## AgPSe$_{3}$Tl (P2$_{1}$/c)
r²SCAN+rVV10 results
formation energy: -0.3 eV per atom

## CrLi$_{4}$O$_{12}$Po$_{2}$W (P1)
r2SCAN results
formation energy: -1.8 eV per atom